| Crystal | Symmetry | Case | Theory | Result |
|---|---|---|---|---|
| Zr2PtSi2 | Immm | - | r2SCAN | O adsorption energy (r2SCAN) -2.023 eV |
| Rh3Pt(112) surface | #139 | - | r2SCAN | O adsorption energy (r2SCAN) 0.25 eV; r2SCAN-calculated adsorption energy E_ads for CO -2.11 eV; r²SCAN adsorption energy difference ΔE_O − ΔE_CO 2.352 eV |
| MnFeCo2(100) surface | #123 | - | r2SCAN | O adsorption energy (r2SCAN) -1.021 eV |
| Fe2Ir3(0001) surface | #166 | - | r2SCAN | O adsorption energy (r2SCAN) 0.69 eV; N adsorption energy (r2SCAN) -0.33 eV; E_ads(N) − E_ads(O) (r2SCAN) -1.016 eV |
| hexagonal Mn5Si3(0001) surface | #193 | - | r2SCAN | O adsorption energy (r2SCAN) -0.89 eV; N adsorption energy (r2SCAN) -0.41 eV; E_ads(N) − E_ads(O) (r2SCAN) 0.478 eV |
| PtGeBi(110) surface | #10 | - | r2SCAN | O adsorption energy (r2SCAN) -0.04 eV; r2SCAN-calculated adsorption energy E_ads for OH -0.32 eV; r²SCAN adsorption energy difference ΔE_O − ΔE_OH 0.28 eV |
| La3Cu4Ge4(114) surface | #71 | slab: large | r2SCAN | O adsorption energy (r2SCAN) -2.20 eV |
| bcc Fe(110) surface | #229 | - | r2SCAN | O adsorption energy (r2SCAN) -1.172 eV |